Calculated properties

compound	symmetry	system	method	remark	shortest C–C bond length at the defect [Å]
4H-SiC	No. 186	Si vacancy next to a C-on-Si antisite, 4H polytype, charge -2, Cs symmetry	HSE06 at r2SCAN's lattice	the ground state's spin is unsure; further local modes may be missing	1.571